Simulation summary

scalar-relativistic Hartree-Fock run on Ga–Lu pair (neutral atoms, isolated), lowest electronic state found, spin-unrestricted (remark: unlike r2SCAN's) finished: number of unpaired electrons (n_α − n_β) at r = 0.9 Å = 4, number of unpaired electrons (n_α − n_β) at r = 1 Å = 4, number of unpaired electrons (n_α − n_β) at r = 1.1 Å = 4, number of unpaired electrons (n_α − n_β) at r = 1.2 Å = 2, number of unpaired electrons (n_α − n_β) at r = 1.3 Å = 2, number of unpaired electrons (n_α − n_β) at r = 1.4 Å = 2
scalar-relativistic MP2 run on Li–Mn pair (neutral atoms, isolated), lowest electronic state found, spin-unrestricted (remark: unlike r2SCAN's) finished: number of unpaired electrons (n_α − n_β) at r = 0.45 Å = 2, number of unpaired electrons (n_α − n_β) at r = 0.5 Å = 2, number of unpaired electrons (n_α − n_β) at r = 0.6 Å = 2, number of unpaired electrons (n_α − n_β) at r = 0.7 Å = 2, number of unpaired electrons (n_α − n_β) at r = 0.8 Å = 2, number of unpaired electrons (n_α − n_β) at r = 0.9 Å = 2
scalar-relativistic r2SCAN run on Rh–Cd pair (neutral atoms, isolated), lowest electronic state found, spin-unrestricted finished: number of unpaired electrons (n_α − n_β) at r = 0.35 Å = 3, number of unpaired electrons (n_α − n_β) at r = 0.4 Å = 5, number of unpaired electrons (n_α − n_β) at r = 0.45 Å = 5, number of unpaired electrons (n_α − n_β) at r = 0.5 Å = 5, number of unpaired electrons (n_α − n_β) at r = 0.6 Å = 1, number of unpaired electrons (n_α − n_β) at r = 0.7 Å = 1
scalar-relativistic CCSD(T) run on Zn–Y pair (neutral atoms, isolated), lowest electronic state found, spin-unrestricted (remark: unlike r2SCAN's) finished: number of unpaired electrons (n_α − n_β) at r = 0.6 Å = 3, number of unpaired electrons (n_α − n_β) at r = 1.2 Å = 1, number of unpaired electrons (n_α − n_β) at r = 1.3 Å = 1, number of unpaired electrons (n_α − n_β) at r = 1.4 Å = 1, number of unpaired electrons (n_α − n_β) at r = 2.6 Å = 1
scalar-relativistic r2SCAN run on Co–Pb pair (neutral atoms, isolated), lowest electronic state found, spin-unrestricted finished: number of unpaired electrons (n_α − n_β) at r = 0.8 Å = 3, number of unpaired electrons (n_α − n_β) at r = 0.9 Å = 3, number of unpaired electrons (n_α − n_β) at r = 1 Å = 3, number of unpaired electrons (n_α − n_β) at r = 1.1 Å = 3, number of unpaired electrons (n_α − n_β) at r = 1.2 Å = 3, number of unpaired electrons (n_α − n_β) at r = 1.3 Å = 1
scalar-relativistic Hartree-Fock run on As–Re pair (neutral atoms, isolated), lowest electronic state found, spin-unrestricted (remark: unlike r2SCAN's) finished: number of unpaired electrons (n_α − n_β) at r = 0.35 Å = 2, number of unpaired electrons (n_α − n_β) at r = 1.2 Å = 2, number of unpaired electrons (n_α − n_β) at r = 1.4 Å = 2, number of unpaired electrons (n_α − n_β) at r = 1.5 Å = 2, number of unpaired electrons (n_α − n_β) at r = 1.6 Å = 2, number of unpaired electrons (n_α − n_β) at r = 1.8 Å = 2
scalar-relativistic CCSD(T) run on Ti–Te pair (neutral atoms, isolated), lowest electronic state found, spin-unrestricted (remark: less sure, as one determinant describes the pair poorly; unlike r2SCAN's) finished: number of unpaired electrons (n_α − n_β) at r = 1.3 Å = 2, number of unpaired electrons (n_α − n_β) at r = 1.4 Å = 2
scalar-relativistic LDA run on N–Sc pair (neutral atoms, isolated), lowest electronic state found, spin-unrestricted (remark: the basis may hold a barely bound electron too tightly; unlike r2SCAN's) finished: number of unpaired electrons (n_α − n_β) at r = 0.5 Å = 2
scalar-relativistic LDA run on Ga–Sb pair (neutral atoms, isolated), lowest electronic state found, spin-unrestricted (remark: unlike r2SCAN's) finished: number of unpaired electrons (n_α − n_β) at r = 0.4 Å = 2
scalar-relativistic PBE0 run on Cl–Ba pair (neutral atoms, isolated), lowest electronic state found, spin-unrestricted (remark: unlike r2SCAN's) finished: number of unpaired electrons (n_α − n_β) at r = 1.3 Å = 1
scalar-relativistic r2SCAN run on H–B pair (neutral atoms, isolated), lowest electronic state found, spin-unrestricted finished: number of unpaired electrons (n_α − n_β) at r = 0.6 Å = 0.00, number of unpaired electrons (n_α − n_β) at r = 0.7 Å = 0.00, number of unpaired electrons (n_α − n_β) at r = 0.8 Å = 0.00, number of unpaired electrons (n_α − n_β) at r = 0.9 Å = 0.00, number of unpaired electrons (n_α − n_β) at r = 1 Å = 0.00
scalar-relativistic r2SCAN run on an isolated pair of neutral Ar and K atoms, lowest electronic state found, spin-unrestricted finished: number of unpaired electrons (n_α − n_β) at r = 3.5 Å = 1